First-principles data

Crystal & Case & Theory & Remark & Result \\
\hline
a-In–Ga–Zn–O with cation ratio In:Ga:Zn = 5:1:6 & O atom (bonded to 2 In and 2 Zn; to 2 In and 3 Zn without the defect; 2.78 Å from the defect) at an O vacancy (charge +2; the missing O was bonded to 1 In and 2 Zn; nearest metals In at 2.2 Å, Zn at 2.7 Å, Zn at 2.8 Å, Zn at 2.8 Å and Zn at 3.0 Å) & r2SCAN & such values missed their lab check; a learned potential made the glass; includes a lasting rearrangement of the glass & quadrupole coupling C_Q of ¹⁷O 1.82 MHz; field-gradient asymmetry η 0.76 \\
a-In–Ga–Zn–O with cation ratio In:Ga:Zn = 2:1:1 & O atom (bonded to 3 In and 1 Ga; 3.38 Å from the defect) at an O vacancy holding one H (charge -1; as H on metal; the missing O was bonded to 3 In and 1 Zn; nearest metals Zn at 1.7 Å, In at 1.9 Å, In at 2.0 Å, In at 2.4 Å and Ga at 3.7 Å) & LAK on r2SCAN geometries & such values missed their lab check; a learned potential made the glass; it may ionize in a larger cell; metals trap two of the electrons, and in HSE06 such forms are almost never as stable as charge +1 & quadrupole coupling C_Q of ¹⁷O -1.96 MHz \\
amorphous Ga-Zn oxide (Ga:Zn = 1:1) & O atom (bonded to 2 Ga and 1 Zn; 3.16 Å from the defect) at an O vacancy (charge +2; the missing O was bonded to 2 Ga and 1 Zn; nearest metals Ga at 2.0 Å, Ga at 2.1 Å, Zn at 2.1 Å, Ga at 2.2 Å and Ga at 3.2 Å) & r2SCAN & such values missed their lab check; a learned potential made the glass; includes a lasting rearrangement of the glass & quadrupole coupling C_Q of ¹⁷O 5.15 MHz; field-gradient asymmetry η 0.79 \\
a-In–Ga–Zn–O with cation ratio In:Ga:Zn = 2:3:1 & O atom (bonded to 1 In and 2 Ga; 3.82 Å from the defect) at an O vacancy holding one H (charge +1; as H on metal; the missing O was bonded to 3 In; nearest metals In at 2.0 Å, In at 2.1 Å, In at 2.4 Å, Ga at 3.1 Å and Zn at 3.3 Å) & LAK on r2SCAN geometries & such values missed their lab check; a learned potential made the glass; the sign means little, as η is near 1 & quadrupole coupling C_Q of ¹⁷O -5.18 MHz \\
In-Ga-O in the amorphous phase (In:Ga at. ratio 1:2) & O atom (bonded to 1 In and 2 Ga; 2.85 Å from the defect) (the lower in coupling of 2 such) at an O vacancy holding two H (charge +2; as one H on metal and a hydroxyl; the missing O was bonded to 3 Ga; nearest metals Ga at 2.0 Å, Ga at 2.1 Å, Ga at 2.3 Å, Ga at 2.8 Å and Ga at 3.1 Å) & LAK on r2SCAN geometries & such values missed their lab check; a learned potential made the glass & quadrupole coupling C_Q of ¹⁷O 4.52 MHz \\
low-density a-InGaZnO$_4$ model with ρ = 4.75 g·cm⁻³ & O atom (bonded to 1 In and 2 Ga; 3.68 Å from the defect) at an O vacancy holding one H (charge -1; as H on metal; the missing O was bonded to 3 In; nearest metals In at 1.7 Å, In at 1.7 Å, In at 2.2 Å, Zn at 3.1 Å and Zn at 3.3 Å) & LAK on r2SCAN geometries & such values missed their lab check; a learned potential made the glass; it may ionize in a larger cell; metals trap two of the electrons, and in HSE06 such forms are almost never as stable as charge +1 & quadrupole coupling C_Q of ¹⁷O 4.93 MHz \\
amorphous In-Ga oxide (In:Ga = 1:5) & O atom (bonded to 1 In and 2 Ga; 3.88 Å from the defect) at an O vacancy (charge +2; the missing O was bonded to 1 In and 2 Ga; nearest metals Ga at 1.9 Å, In at 2.2 Å, Ga at 2.3 Å, Ga at 3.2 Å and Ga at 3.3 Å) & LAK on r2SCAN geometries & such values missed their lab check; a learned potential made the glass & quadrupole coupling C_Q of ¹⁷O 5.03 MHz \\
In-Zn-O in the amorphous phase (In:Zn at. ratio 1:3) & O atom (bonded to 1 In and 2 Zn; 3.90 Å from the defect) at interstitial H (charge -1; as a hydroxyl; nearest metals Zn at 2.4 Å, Zn at 2.4 Å, Zn at 2.7 Å, Zn at 2.8 Å and Zn at 2.9 Å) & HSE06 on r2SCAN geometries & such values missed their lab check; a learned potential made the glass; it may ionize in a larger cell; metals trap two of the electrons, and in HSE06 such forms are almost never as stable as charge +1; includes a lasting rearrangement of the glass & quadrupole coupling C_Q of ¹⁷O 4.69 MHz \\
Ga-Zn-O in the amorphous phase (Ga:Zn at. ratio 2:1) & O atom (bonded to 2 Ga and 1 Zn; 2.94 Å from the defect) at interstitial H (charge -1; as a hydroxyl; nearest metals Ga at 2.4 Å, Zn at 2.5 Å, Ga at 2.7 Å, Zn at 2.8 Å and Ga at 2.9 Å) & LAK on r2SCAN geometries & such values missed their lab check; a learned potential made the glass; metals trap two of the electrons; includes a lasting rearrangement of the glass & quadrupole coupling C_Q of ¹⁷O 4.54 MHz \\
a-In–Ga–Zn–O with cation ratio In:Ga:Zn = 2:1:3 & O atom (bonded to 2 In and 1 Ga; 2.95 Å from the defect) at an O vacancy holding one H (charge -1; as H on metal; the missing O was bonded to 2 In, 1 Ga and 1 Zn; nearest metals In at 1.8 Å, In at 2.2 Å, Ga at 2.4 Å, Zn at 2.8 Å and Zn at 3.4 Å) & LAK on r2SCAN geometries & such values missed their lab check; a learned potential made the glass; it may ionize in a larger cell; metals trap two of the electrons, and in HSE06 such forms are almost never as stable as charge +1; includes a lasting rearrangement of the glass; the sign means little, as η is near 1 & quadrupole coupling C_Q of ¹⁷O 4.45 MHz \\
Ga-Zn-O in the amorphous phase (Ga:Zn at. ratio 1:5) & O atom (bonded to 1 Ga and 3 Zn; 3.90 Å from the defect) at interstitial H (charge -1; as a hydroxyl; nearest metals Zn at 2.5 Å, Zn at 2.5 Å, Zn at 2.6 Å, Zn at 2.6 Å and Zn at 2.9 Å) & r2SCAN & such values missed their lab check; a learned potential made the glass; it may ionize in a larger cell; metals trap two of the electrons, and in HSE06 such forms are almost never as stable as charge +1; includes a lasting rearrangement of the glass & quadrupole coupling C_Q of ¹⁷O -2.70 MHz; field-gradient asymmetry η 0.79 \\
a-In–Ga–Zn–O with cation ratio In:Ga:Zn = 10:1:1 & O atom (bonded to 3 In and 1 Ga; 2.79 Å from the defect) at an O vacancy (charge 0; the missing O was bonded to 2 Ga and 1 Zn; nearest metals Ga at 1.5 Å, Ga at 1.7 Å, Zn at 2.1 Å, Ga at 3.2 Å and In at 3.5 Å) & LAK on r2SCAN geometries & such values missed their lab check; a learned potential made the glass; it may ionize in a larger cell & quadrupole coupling C_Q of ¹⁷O -2.14 MHz \\